Calculated properties

Compound; Space group; System; Method; Remark; Result
alpha-alumina; -; Zn–Mg complex (Zn(Al)–Mg(Al)); PBE0; -; "charge-state transition level (+1/0) referenced to the VBM 0.78 eV; charge-state transition level (0/-1) referenced to the VBM 1.29 eV; charge-state transition level (-1/-2) referenced to the VBM 2.02 eV"
beta-tellurium trioxide; -; C atom occupying an O lattice site; r²SCAN with HSE06 band edges; further charges may be stable; "charge-state transition level (+4/+3) referenced to the VBM 1.30 eV; charge-state transition level (+4/+3) under the CBM 1.63 eV; charge-state transition level (+3/+2) referenced to the VBM 1.81 eV; charge-state transition level (+3/+2) under the CBM 1.12 eV; charge-state transition level (+2/+1) referenced to the VBM 2.55 eV; charge-state transition level (+2/+1) under the CBM 0.38 eV"
corundum-type Ta₂Mg₄O₉; -; Mg vacancy, 4d position, fractional coordinates 1/3, 2/3, 0.02; HSE06; -; "charge-state transition level (+3/+2) referenced to the VBM 0.76 eV; charge-state transition level (+3/+2) under the CBM 5.29 eV; charge-state transition level (+2/+1) referenced to the VBM 0.93 eV; charge-state transition level (+2/+1) under the CBM 5.11 eV"
ordered SrZr₀.₇₅Ti₀.₂₅O₃; #2; Zr vacancy, Wyckoff 1b, (x, y, z) = (0, 0, 0.5); HSE06; -; "charge-state transition level (0/-4) referenced to the VBM 1.44 eV; charge-state transition level (0/-4) under the CBM 2.79 eV"
LaSb₃Te₆; #11; interstitial La; r²SCAN+rVV10 with HSE06 band edges; further charges may be stable; "charge-state transition level (+3/+1) referenced to the VBM 0.45 eV; charge-state transition level (+3/+1) under the CBM 0.39 eV"
InGaZnO4; P2/m; interstitial H next to interstitial H, an ordered alloy; HSE06; at or just beyond a band edge in HSE06; "charge-state transition level (+2/0) referenced to the VBM 3.05 eV; charge-state transition level (+2/0) under the CBM -0.07 eV"
Ga3AlP4; P-43m; Mg on Ga's site; r²SCAN with HSE06 band edges; -; "charge-state transition level (0/-1) referenced to the VBM 0.08 eV; charge-state transition level (0/-1) under the CBM 2.22 eV"
Mg2C3; C2/m; C vacancy, site 2a at 0 0 0; HSE06; further charges may be stable; "charge-state transition level (+2/+1) referenced to the VBM 1.39 eV; charge-state transition level (+2/+1) under the CBM 0.91 eV; charge-state transition level (+1/0) referenced to the VBM 1.43 eV; charge-state transition level (+1/0) under the CBM 0.87 eV; charge-state transition level (0/-1) referenced to the VBM 1.81 eV; charge-state transition level (0/-1) under the CBM 0.49 eV"
ordered Hf₀.₇₅Ti₀.₂₅O₂; #121; Hf on the Ti site; HSE06; -; "charge-state transition level (+2/0) referenced to the VBM 0.82 eV; charge-state transition level (+2/0) under the CBM 4.34 eV"
beta-gallium oxide; #12; Zn–Cl complex (Zn(Ga)–Cl(O)); PBE0; -; "charge-state transition level (+2/+1) referenced to the VBM 0.71 eV; charge-state transition level (+1/0) referenced to the VBM 0.91 eV"
barium calcium tungstate; #87; Ca on the W site; r²SCAN with HSE06 band edges; further charges may be stable; "charge-state transition level (-1/-2) referenced to the VBM 1.86 eV; charge-state transition level (-1/-2) under the CBM 2.46 eV; charge-state transition level (-2/-4) referenced to the VBM 2.26 eV; charge-state transition level (-2/-4) under the CBM 2.07 eV"
lithium hexachloroniobate; #148; Cl vacancy; r²SCAN+rVV10 with HSE06 band edges; "further charges may be stable; The perfect crystal gains by a distortion that a defect or a carrier set off in another calculation, so it is probably unstable at 0 K, and these numbers are for the undistorted form"; "charge-state transition level (+1/0) referenced to the VBM 2.31 eV; charge-state transition level (+1/0) under the CBM 0.82 eV"
SiSeS; #12; F atom occupying a Se lattice site; HSE06; -; "charge-state transition level (+1/0) referenced to the VBM 1.67 eV; charge-state transition level (+1/0) under the CBM 1.48 eV; charge-state transition level (0/-1) referenced to the VBM 2.43 eV; charge-state transition level (0/-1) under the CBM 0.71 eV"
zinc-blende cadmium telluride; -; vacancy–Ag complex (V(Te)–Ag(Cd)); HSE06; -; "charge-state transition level (+1/-1) referenced to the VBM 1.37 eV; charge-state transition level (+1/-1) under the CBM 0.14 eV"
GaSe₂; #1; Br atom occupying a Se lattice site, site 1a: 0.5 0.89 0.24; r²SCAN+rVV10 with HSE06 band edges; -; "charge-state transition level (+1/-1) referenced to the VBM 0.93 eV; charge-state transition level (+1/-1) under the CBM 0.68 eV"
ordered Mg₀.₅Hg₀.₂₅Zn₀.₂₅S; #121; Li atom occupying a Hg lattice site; r²SCAN with HSE06 band edges; further charges may be stable; "charge-state transition level (0/-1) referenced to the VBM 0.63 eV; charge-state transition level (0/-1) under the CBM 2.16 eV"
low quartz (silica); -; Hf–C complex (Hf(Si)–C(O)); r2SCAN; "C_O–Hf_Si(+1) may not be converged; the host may rearrange around C_O–Hf_Si(+1)"; charge-state transition level (+1/0) referenced to the VBM 2.08 eV
SrVO₅SeF; #61; Ni atom occupying a vanadium lattice site; DD-RSH-CAM; -; "charge-state transition level (-2/-3) referenced to the VBM 5.57 eV; charge-state transition level (-2/-3) under the CBM 0.77 eV"
La4Bi2O9; P1; F on O's site, site 1a at 0.17 0.6 0.58; r²SCAN with HSE06 band edges; -; "charge-state transition level (+1/-1) referenced to the VBM 2.43 eV; charge-state transition level (+1/-1) under the CBM 1.18 eV"
Al₁₀ZnO₁₆; #160; In atom occupying a Zn lattice site; HSE06; -; "charge-state transition level (+1/0) referenced to the VBM 5.58 eV; charge-state transition level (+1/0) under the CBM 0.82 eV; charge-state transition level (0/-1) referenced to the VBM 6.08 eV; charge-state transition level (0/-1) under the CBM 0.33 eV"
tin(IV) sulfite; #14; Cl atom occupying an O lattice site, reduced coordinates (0.09, 0.08, 0.75), position 4e; HSE06; -; "charge-state transition level (+1/0) referenced to the VBM 2.16 eV; charge-state transition level (+1/0) under the CBM 2.22 eV; charge-state transition level (0/-1) referenced to the VBM 3.61 eV; charge-state transition level (0/-1) under the CBM 0.77 eV"
Cu2MgSiTeSe3; Cm; Dy on Cu's site; r²SCAN with HSE06 band edges; "further charges may be stable; 4f levels left out"; "charge-state transition level (+2/0) referenced to the VBM 1.14 eV; charge-state transition level (+2/0) under the CBM 0.63 eV"
LiMg4Os2H13; P63/mmc; interstitial Li; HSE06; further charges may be stable; "charge-state transition level (+1/0) referenced to the VBM 4.09 eV; charge-state transition level (+1/0) under the CBM 0.50 eV"
InBr3; R-3; Br vacancy; DD-RSH-CAM; further charges may be stable; "charge-state transition level (+1/-1) referenced to the VBM 3.69 eV; charge-state transition level (+1/-1) under the CBM 1.40 eV"